At the r2SCAN level, a Ga atom (bonded to 4 O at 1.83 to 1.86 Å) (the higher in coupling of 2 such) in non-crystalline InGaZnO₄ formed by cooling at 3 kelvin per picosecond (quenched sample no. 7, free of defects) (remark: such values missed their lab check; a learned potential made the glass) shows a ⁷¹Ga QCC (C_Q) of 12.8 MHz and an asymmetry η_Q of the quadrupole coupling tensor of 0.34.